First-principles data

| compound | system | method | remark | result |
|---|---|---|---|---|
| amorphous phase of In-Ga-Zn-O with 1:3:6 cation stoichiometry | O atom (bonded to 1 Ga and 3 Zn; 3.18 Å from the defect) at an O vacancy (charge 0; the missing O was bonded to 1 Ga and 2 Zn; nearest metals Zn at 1.6 Å, Ga at 1.6 Å, Zn at 2.2 Å, Zn at 2.6 Å and Ga at 3.3 Å) | DFT (r2SCAN) | not checked against measurements; a learned potential made the glass; with the core hole its sign may differ | O 1s binding energy shift without final-state effects, relative to the O average in the defect-free film -0.16 eV; O 1s binding energy shift without final-state effects, relative to the same atom in the absence of the defect -0.21 eV |
| glassy InGaZnO₄ | O atom (bonded to 1 In, 2 Ga and 1 Zn; 3.20 Å from the defect) at an O vacancy (charge +2; the missing O was bonded to 1 In, 1 Ga and 1 Zn; nearest metals Ga at 2.3 Å, In at 2.5 Å, Zn at 2.7 Å, Ga at 2.7 Å and Ga at 3.2 Å) | DFT (r2SCAN) | not checked against measurements; a learned potential made the glass; without the cell's charged background, about 0.2 eV higher per unit of positive charge; with the core hole its sign may differ | O 1s binding energy shift without final-state effects, relative to the O average in the defect-free film 0.64 eV; O 1s binding energy shift without final-state effects, relative to the same atom in the absence of the defect 0.17 eV |
| amorphous phase of In-Ga-Zn-O with 1:3:2 cation stoichiometry | O atom (bonded to 1 In and 2 Ga; 3.88 Å from the defect) at an O vacancy (charge 0; the missing O was bonded to 3 Ga; nearest metals Ga at 1.4 Å, Ga at 1.7 Å, Ga at 2.1 Å, Ga at 3.5 Å and Ga at 3.5 Å) | DFT (r2SCAN) | not checked against measurements; a learned potential made the glass; with the core hole its sign may differ | O 1s binding energy shift without final-state effects, relative to the O average in the defect-free film -0.23 eV; O 1s binding energy shift without final-state effects, relative to the same atom in the absence of the defect -0.07 eV |
| amorphous GaZnO_x (Ga/Zn = 5/1) | O atom (bonded to 2 Ga and 2 Zn; to 2 Ga and 1 Zn without the defect; 3.70 Å from the defect) at an O vacancy holding one H (charge -1; as H on metal; the missing O was bonded to 2 Ga and 1 Zn; nearest metals Ga at 1.2 Å, Ga at 1.8 Å, Zn at 2.5 Å, Ga at 3.3 Å and Ga at 3.3 Å) | DFT (r2SCAN) | not checked against measurements; a learned potential made the glass; metals trap two of the electrons, and in HSE06 such forms are almost never as stable as charge +1; without the cell's charged background, about 0.2 eV higher per unit of positive charge; with the core hole its sign may differ | O 1s binding energy shift without final-state effects, relative to the O average in the defect-free film 0.29 eV; O 1s binding energy shift without final-state effects, relative to the same atom in the absence of the defect 0.42 eV |
| amorphous phase of In-Ga-Zn-O with 2:2:1 cation stoichiometry | O atom (bonded to 1 In, 1 Ga and 1 Zn; to 1 In, 1 Ga and 2 Zn without the defect; 3.08 Å from the defect) at interstitial H (charge -1; as H on metal; nearest metals Ga at 1.6 Å, Ga at 2.4 Å, Zn at 2.5 Å, Zn at 3.0 Å and In at 3.5 Å) | DFT (r2SCAN) | not checked against measurements; a learned potential made the glass; usually not the lowest form at this charge; includes a lasting rearrangement of the glass; without the cell's charged background, about 0.2 eV higher per unit of positive charge; with the core hole its sign may differ | O 1s binding energy shift without final-state effects, relative to the O average in the defect-free film -0.40 eV; O 1s binding energy shift without final-state effects, relative to the same atom in the absence of the defect -0.43 eV |
| amorphous InZnO_x (In/Zn = 5/1) | O atom (bonded to 3 In and 1 Zn; 3.10 Å from the defect) at an O vacancy (charge +2; the missing O was bonded to 4 In; nearest metals In at 2.1 Å, In at 2.2 Å, In at 2.3 Å, In at 2.3 Å and In at 3.4 Å) | DFT (r2SCAN) | not checked against measurements; a learned potential made the glass; includes a lasting rearrangement of the glass; without the cell's charged background, about 0.2 eV higher per unit of positive charge; with the core hole its sign may differ | O 1s binding energy shift without final-state effects, relative to the O average in the defect-free film -0.27 eV; O 1s binding energy shift without final-state effects, relative to the same atom in the absence of the defect -0.15 eV |
| amorphous phase of In-Ga-Zn-O with 1:1:2 cation stoichiometry | O atom (neighbours Zn at 1.92 Å (which has 4 O), Zn at 1.96 Å (3 O), In at 2.17 Å (5 O), In at 2.29 Å (6 O); 3.41 Å from the defect) at an O vacancy holding one H (charge -1; as H on metal; the missing O was bonded to 1 In, 1 Ga and 2 Zn; nearest metals Zn at 1.9 Å, Zn at 1.9 Å, In at 2.5 Å, Ga at 2.9 Å and In at 3.4 Å) | DFT (r2SCAN) | not checked against measurements; a learned potential made the glass; it may ionize in a larger cell; metals trap two of the electrons, and in HSE06 such forms are almost never as stable as charge +1; includes a lasting rearrangement of the glass; without the cell's charged background, about 0.2 eV higher per unit of positive charge; with the core hole its sign may differ | O 1s binding energy shift without final-state effects, relative to the O average in the defect-free film -0.04 eV; O 1s binding energy shift without final-state effects, relative to the same atom in the absence of the defect -0.42 eV |
| amorphous Ga-Zn oxide (Ga:Zn = 1:5) | O atom (neighbours Ga at 1.88 Å (which has 4 O), Zn at 2.01 Å (4 O), Zn at 2.06 Å (4 O), Zn at 2.17 Å (4 O)), defect-free, quenched sample 1 | DFT (r2SCAN) | not checked against measurements; a learned potential made the glass | O 1s binding energy shift without final-state effects, relative to the O average in the defect-free film 0.13 eV |
| amorphous phase of In-Ga-Zn-O with 1:1:4 cation stoichiometry | O atom (bonded to 1 In, 1 Ga and 2 Zn; 3.58 Å from the defect) at interstitial H (charge -1; as a hydroxyl; nearest metals Zn at 2.4 Å, Zn at 2.4 Å, Ga at 3.1 Å, In at 3.4 Å and Ga at 3.4 Å) | DFT (r2SCAN) | not checked against measurements; a learned potential made the glass; metals trap two of the electrons, and in HSE06 such forms are almost never as stable as charge +1; without the cell's charged background, about 0.2 eV higher per unit of positive charge; with the core hole its sign may differ | O 1s binding energy shift without final-state effects, relative to the O average in the defect-free film 0.46 eV; O 1s binding energy shift without final-state effects, relative to the same atom in the absence of the defect -0.29 eV |
| amorphous phase of In-Ga-Zn-O with 2:1:1 cation stoichiometry | O atom (bonded to 1 In, 1 Ga and 1 Zn; 2.46 Å from the defect) at interstitial H (charge -1; as H on metal; nearest metals In at 1.8 Å, In at 1.9 Å, Ga at 2.8 Å, In at 3.4 Å and Ga at 3.5 Å) | DFT (r2SCAN) | not checked against measurements; a learned potential made the glass; usually not the lowest form at this charge; without the cell's charged background, about 0.2 eV higher per unit of positive charge; with the core hole its sign may differ | O 1s binding energy shift without final-state effects, relative to the O average in the defect-free film -0.46 eV; O 1s binding energy shift without final-state effects, relative to the same atom in the absence of the defect -0.19 eV |
| amorphous InGaO_x (In/Ga = 3/1) | O atom (bonded to 4 In; 3.95 Å from the defect) at interstitial H (charge +1; as a hydroxyl; nearest metals In at 2.6 Å, In at 2.7 Å, In at 2.8 Å, Ga at 2.9 Å and In at 3.5 Å) | DFT (r2SCAN) | not checked against measurements; a learned potential made the glass; without the cell's charged background, about 0.2 eV higher per unit of positive charge; with the core hole its sign may differ | O 1s binding energy shift without final-state effects, relative to the O average in the defect-free film -0.02 eV; O 1s binding energy shift without final-state effects, relative to the same atom in the absence of the defect 0.20 eV |
| amorphous GaZnO_x (Ga/Zn = 1/2) | O atom (bonded to 4 Zn; 3.61 Å from the defect) at interstitial H (charge -1; as H on metal; nearest metals Ga at 1.5 Å, Zn at 2.2 Å, Zn at 2.3 Å, Zn at 2.9 Å and Zn at 3.4 Å) | DFT (r2SCAN) | not checked against measurements; a learned potential made the glass; usually not the lowest form at this charge; without the cell's charged background, about 0.2 eV higher per unit of positive charge; with the core hole its sign may differ | O 1s binding energy shift without final-state effects, relative to the O average in the defect-free film 0.45 eV; O 1s binding energy shift without final-state effects, relative to the same atom in the absence of the defect 0.46 eV |
| amorphous In-Ga oxide (In:Ga = 1:1) | O atom (bonded to 2 In and 1 Ga; to 1 In and 2 Ga without the defect; 3.35 Å from the defect) at an O vacancy (charge +2; the missing O was bonded to 1 In and 2 Ga; nearest metals In at 2.1 Å, Ga at 2.2 Å, Ga at 2.3 Å, Ga at 2.7 Å and Ga at 3.2 Å) | DFT (r2SCAN) | not checked against measurements; a learned potential made the glass; includes a lasting rearrangement of the glass; without the cell's charged background, about 0.2 eV higher per unit of positive charge; with the core hole its sign may differ | O 1s binding energy shift without final-state effects, relative to the O average in the defect-free film -0.41 eV; O 1s binding energy shift without final-state effects, relative to the same atom in the absence of the defect -0.42 eV |
| amorphous phase of In-Ga-Zn-O with 10:1:1 cation stoichiometry | O atom (bonded to 3 In and 1 Zn; 3.93 Å from the defect) at an O vacancy (charge +2; the missing O was bonded to 4 In; nearest metals In at 2.2 Å, In at 2.5 Å, In at 2.6 Å, In at 2.6 Å and In at 3.7 Å) | DFT (r2SCAN) | not checked against measurements; a learned potential made the glass; without the cell's charged background, about 0.2 eV higher per unit of positive charge; with the core hole its sign may differ | O 1s binding energy shift without final-state effects, relative to the O average in the defect-free film 0.07 eV; O 1s binding energy shift without final-state effects, relative to the same atom in the absence of the defect 0.15 eV |
| amorphous phase of In-Ga-Zn-O with 5:1:3 cation stoichiometry | O atom (neighbours Ga at 1.86 Å (which has 4 O), Zn at 1.96 Å (4 O), In at 2.22 Å (6 O), In at 2.41 Å (6 O)), pristine structure from quench run 4 | DFT (r2SCAN) | not checked against measurements; a learned potential made the glass | O 1s binding energy shift without final-state effects, relative to the O average in the defect-free film 0.02 eV |
| amorphous In-Ga-Zn oxide (In:Ga:Zn = 3:1:2) | O atom (bonded to 1 In and 3 Zn; 3.48 Å from the defect) at an O vacancy (charge 0; the missing O was bonded to 3 In; nearest metals In at 1.3 Å, In at 1.9 Å, In at 2.6 Å, In at 3.6 Å and Zn at 3.8 Å) | DFT (r2SCAN) | not checked against measurements; a learned potential made the glass; with the core hole its sign may differ | O 1s binding energy shift without final-state effects, relative to the O average in the defect-free film 0.31 eV; O 1s binding energy shift without final-state effects, relative to the same atom in the absence of the defect -0.04 eV |